DFT results

Calculations on CeMn₂O₆Sn in R3 with r2SCAN+U (remark: not an altermagnet) yield a maximum spin polarization of the current over all directions of 0.00 %, a largest altermagnetic splitting between spin-up and spin-down bands of 0.00 eV and a mean altermagnetic spin-splitting energy ⟨ΔE⟩ of 0.000 eV.

With r2SCAN+U, we obtain for MnO₆Sm₂Ti in P2₁/c (remark: not an altermagnet) a maximum spin polarization of the current over all directions of 0.00 %, a largest altermagnetic splitting between spin-up and spin-down bands of 0.00 eV and a mean altermagnetic spin-splitting energy ⟨ΔE⟩ of 0.000 eV.

Calculations on V3MoO6 in R3 with r2SCAN+U (remark: not an altermagnet) yield a maximum spin polarization of the current over all directions of 0.00 %, a largest altermagnetic splitting between spin-up and spin-down bands of 0.00 eV and a mean altermagnetic spin-splitting energy ⟨ΔE⟩ of 0.000 eV.

With DFT-r2SCAN, we obtain for NbO₆V₂ in P4₂/mnm (remark: not an altermagnet) a maximum spin polarization of the current over all directions of 0.00 %, a largest altermagnetic splitting between spin-up and spin-down bands of 0.00 eV and a mean altermagnetic spin-splitting energy ⟨ΔE⟩ of 0.000 eV.